compound & space group & system & theory & remark & result \\
\hline
5-layer stack of InSe in AbbA BccB CaaC AbbA CaaC stacking & - & stacking sequence read from the bottom up, capital letters denote anions & HSE06 on r²SCAN+rVV10 geometries & not checked against measurements & theoretical energy band gap 1.42 eV \\
pristine molybdenum (110) substrate & - & C atom (in C14H20HfO; bonded to H and 2 C, and to 2 Mo of the surface; one of 3 alike) of reacted Hf(MeCp)2Me(OMe) (rearranged), surface concentration Γ = 0.65 nm⁻² & RPBE ΔSCF on r²SCAN+rVV10 geometries & its lab check passed, but had no case like this; other products may be lower & C 1s core-level binding energy relative to E$_{F}$ (calibrated against one experimental peak) 284.16 eV \\
bilayer of GaSe-type Ga2SSe (Se-Ga-Ga-S from the bottom) on GaSe in AbbA BaaB stacking & - & site order bottom to top, uppercase = anion, coherently strained layers & rev-vdW-DF2 & not checked against measurements & theoretical energy band gap 1.49 eV \\
gaseous Rh(C2H4) & - & name: (ethylene)rhodium & binary-encounter-Bethe (BEB) theory on G0W0 levels//ωB97X-D3(BJ) & not checked against measurements & electron-impact ionization rate constant (Maxwellian EEDF, T$_{e}$ = 2 eV) 1.5e-15 m³/s; electron-impact ionization rate constant (Maxwellian EEDF, T$_{e}$ = 3 eV) 7.9e-15 m³/s; electron-impact ionization rate constant (Maxwellian EEDF, T$_{e}$ = 5 eV) 3.5e-14 m³/s; electron-impact ionization rate constant (Maxwellian EEDF, T$_{e}$ = 10 eV) 1.3e-13 m³/s \\
alpha-Ga$_{2}$O$_{3}$ & R-3c & S-on-O substitution, charge state q = 0 & HSE06 (partly with r²SCAN force constants) + T-matrix & not checked against measurements & lowest phonon resonance frequency (sharp or broad resonance) in the scattering phase shifts 3.0 THz \\
Si-O bond breaking by HF(aq) in SiO$_{2}$ modeled as a Si(OH)$_{2}$F-OSi(OH)$_{3}$ cluster & - & no additional explicit H2O molecules, 1 mol/L etchant, associative route & LC-ωPBE-D3(BJ)/SMD//B3LYP-D4 & this method missed its lab check & G$_{rel}$ of the reactant complex (RC) at 25 °C, with the infinitely separated reactants set to zero 4.4 kJ mol⁻¹; activation free energy ΔG‡ from the isolated reactants to TS1 at 25 °C (H transfer with formation of the Si-F bond) 93.3 kJ mol⁻¹; Gibbs energy of the addition intermediate at 25 °C measured from the isolated reactants 3.8 kJ mol⁻¹; ΔG(TS2, Si–O cleavage + H transfer) vs. separated reactants at 25 °C 94.8 kJ mol⁻¹; ΔG of the product complex vs. separated reactants (25 °C) -3.5 kJ mol⁻¹ \\
Rh atom dissolved interstitially in amorphous Si$_{4}$O$_{5}$N$_{2}$ & - & charge state 0, averaged over the lowest-energy site in each cell & r2SCAN & this method missed its lab check; a learned potential made the glass & nearest-neighbor distance of Rh 2.03 Å \\
the reaction Ir(cyclo[CH2CHCHCHCHCH])(MeCp)* → Ir(MeCp)* + cyclo[CH2CHCHCHCHCH]* on Ir(111) & - & - & harmonic transition-state theory on rev-vdW-DF2 & this method missed its lab check on barriers; an adsorbate's ring lies on the surface, and has nearly left its metal; the barrier may be far too high, as the path may not begin at the reactant's lowest pose & lg(k$_{fwd}$/s⁻¹) at 200 °C 6.1; lg(k$_{fwd}$/s⁻¹) at 300 °C 7.5; lg(k$_{fwd}$/s⁻¹) at 400 °C 8.5 \\
hydroxyl-terminated alpha-Al$_{2}$O$_{3}$(0001) with 5.1 terminal and 5.1 bridging OH groups per square nanometer & - & surface O atom (bonded to H and Al, and to Zr of the adsorbate; 0.1 Å below the adsorbate-free surface's top heavy atom) beside the adsorbed product of the step O-H* + ZrCp(NMe2)3 → O-Zr(C5H5)(NMe2)2* + HNMe2, surface concentration Γ = 0.73 nm⁻² & HSE06 ΔSCF on r²SCAN+rVV10 geometries & its lab check passed, but had no case like this; the product may have lower forms & O 1s BE (vs. E$_{vac}$ of the adsorbate-free surface, one-point calibration to experiment) 538.80 eV; ΔBE(O 1s) vs. the substrate peak 2.31 eV \\
AlMe2(OiPr) adsorbed on aminated monoclinic HfO2(001), with 3.8 bridging NH2 and 3.8 bridging OH per nm² & - & molecularly adsorbed at 0.95 per nm² & HSE06-D3//r²SCAN+rVV10 & not checked against measurements; counts from the monomer, though the vapour can be largely dimers; the surface is metastable, as it has a lower form & E$_{ads}$ (negative for stable adsorption) -2.59 eV \\
the first intermediate in the aqueous cleavage of the Si-O bond of Si(OH)3-OSi(CH3)3 (a cluster model of a silylated oxide or low-k film) by HF & - & 3 further explicit waters, etchant at 1 mol/L, associative path; at this point: adduct & B3LYP-D4/C-PCM & - & Si(central)–O(leaving) bond length 1.748 Å; length of the new Si-F bond 1.769 Å; ∠(new ligand–central atom–leaving group) 178 degrees \\
amorphous Ga-Zn oxide (Ga:Zn = 1:1) & - & O atom (bonded to 2 Ga and 1 Zn; 3.24 Å from the defect) at interstitial H (charge -1; as a hydroxyl; nearest metals Zn at 2.2 Å, Zn at 2.5 Å, Ga at 2.7 Å, Ga at 2.8 Å and Ga at 3.0 Å) & LAK on r²SCAN geometries & such values missed their lab check; a learned potential made the glass; metals trap two of the electrons; the sign means little, as η is near 1 & C_Q (e²qQ/h) of ¹⁷O 3.19 MHz \\
amorphous phase of In-Ga-Zn-O with 3:1:2 cation stoichiometry & - & O atom (bonded to 1 In, 1 Ga and 1 Zn; 2.89 Å from the defect) at an O vacancy holding two H (charge +2; as one H on metal and a hydroxyl; the missing O was bonded to 1 In and 2 Zn; nearest metals Zn at 1.9 Å, Zn at 2.0 Å, In at 2.1 Å, In at 3.3 Å and Ga at 3.4 Å) & LAK on r²SCAN geometries & such values missed their lab check; a learned potential made the glass; the sign means little, as η is near 1 & C_Q (e²qQ/h) of ¹⁷O -3.83 MHz \\
β-Si$_{3}$N$_{4}$ & - & Tc-on-Si substitution, μ$_{tot}$(q = +2) = 1 μB, μ$_{tot}$(q = +1) = 2 μB & HISS + one-dimensional multiphonon theory with HSE06 coupling & depends on where the coupling is taken; such values missed their lab check badly, and real capture can be far faster & σ$_{p}$(T = 300 K) for direct multiphonon capture of a hole at a defect of charge +1 1.7e-22 cm² \\
gas-phase dissociative ionization e⁻ + YCp2H → YCpH + Cp⁺ + 2 e⁻ & - & - & PBE0-D3(BJ)//ωB97X-D3(BJ) & not checked against measurements & 0 K thermochemical limit for the reaction 12.75 eV \\
oxidative addition reaction Rh(acac)(g) + HBr(g) → RhH(acac)Br(g) & - & acac: acetylacetonate & PBE0-D3(BJ)//ωB97X-D3(BJ) & the same calculation in ωB97M-V missed its lab check on transition metals' reaction enthalpies; a ground state's spin is unsure & molar reaction enthalpy Δ$_{r}$H at T = 298 K -179.9 kJ mol⁻¹ \\